Calculations on Pt6ZnAl (space group P4/mmm, #123) with r²SCAN yield a nearest neighbours (Pt–Al) of 2.74 Å, a nearest neighbours (Pt–Pt) of 2.74 Å and a nearest neighbours (Pt–Zn) of 2.75 Å.
With r²SCAN, we obtain for FeGeOS (space group Pca2_1, #29) a nearest neighbours (Ge–O) of 1.89 Å, a nearest neighbours (Fe–O) of 1.95 Å and a nearest neighbours (Fe–S) of 2.36 Å.
Calculations on tetragonal K2SnCl6 (space group P4/mnc) with r2SCAN+rVV10 yield a nearest neighbours (Sn–Cl) of 2.44 Å and a nearest neighbours (K–Cl) of 3.25 Å.
Calculations on Li3BO3 (space group P21/c) with r²SCAN yield a nearest neighbours (B–O) of 1.37 Å and a nearest neighbours (Li–O) of 1.93 Å.